First-principles data

Within optB88-vdW//rev-vdW-DF2, CH<sub>3</sub>CHOH adsorbed on the Mo (110) facet (remark: the same calculation in rev-vdW-DF2 missed its lab check) is found to have a formation energy (against CH4(g), H2O(g) and H2(g)) of 0.97 eV. An O atom (bonded to 1 In, 1 Ga and 2 Zn; 2.67 Å from the defect) at interstitial H (charge -1; as H on metal; nearest metals In at 1.8 Å, Zn at 1.9 Å, Zn at 2.1 Å, Zn at 2.3 Å and In at 3.2 Å) in a-InGaZnO<sub>4</sub> (cooling rate 3 K/ps) was studied in LAK on r2SCAN geometries (remark: such values missed their lab check; a learned potential made the glass; usually not the lowest form at this charge; includes a lasting rearrangement of the glass), where its quadrupole coupling C_Q of ¹⁷O equals 1.65 MHz.